Simulation summary

rSCAN gives LuAl2GaO6 (lutetium aluminum gallium oxide) (space group R3, #146) (remark: doubtful: it includes the strain energy of another functional's geometry) a ΔEf of -3.07 eV per atom.

DFT-r2SCAN predicts that FeMnB2 (space group Amm2) (remark: doubtful: it includes the strain energy of another functional's geometry) has a ΔEf of -0.38 eV per atom.

PBE+U gives CrNiFe4O8 (chromium nickel iron oxide) (space group Imm2, #44) a ΔEf of -1.62 eV per atom.

DFT-PBEsol predicts that LiNbO3 (lithium niobium oxide) (space group C2/m, #12) (remark: doubtful: it includes the strain energy of another functional's geometry) has a ΔEf of -2.60 eV per atom. In experiments on LiNbO3 (hexagonal, R3c), the formation enthalpy is -2.8299 eV/atom (298 K).

DFT-PBE gives ordered AlAs0.5Sb0.5 (space group C222, #21) a ΔEf of -0.33 eV per atom.

PBE+D3(BJ) predicts that ordered Na0.25Li1.75O (space group P-43m, #215) has a ΔEf of -1.82 eV per atom.

DFT-PBE predicts that BaPd2CTe (space group P4mm, #99) (remark: doubtful: it includes the strain energy of another functional's geometry) has a ΔEf of -0.06 eV per atom.

DFT-PBE gives Ba2RuTaO6 (barium ruthenium tantalum oxide) (space group P4/mmm, #123) a ΔEf of -2.46 eV per atom.

SevenNet-0 (machine-learned potential) gives Ga5AlAs6 (gallium aluminum arsenide) (space group Cm, #8) a ΔEf of -0.38 eV per atom.

DFT-r2SCAN gives SnGeSi2O8 (space group Pmmm) (remark: doubtful: it includes the strain energy of another functional's geometry) a ΔEf of -2.23 eV per atom.

LDA+SOC gives TiWSiGe (space group Pmm2, #25) (remark: doubtful: it includes the strain energy of another functional's geometry) a ΔEf of -0.27 eV per atom.

DFT-PBE gives TiTaNbSi3 (titanium tantalum niobium silicide) (space group I4mm, #107) a ΔEf of -0.25 eV per atom.